Computed values

When the Ta6Nb5(40-3) surface (C2/m) is calculated with r2SCAN+rVV10, the work function is 4.8 eV. When the CaCu5-type SrCu5(21-30) surface is calculated with DFT (r2SCAN), the work function is 3.2 eV.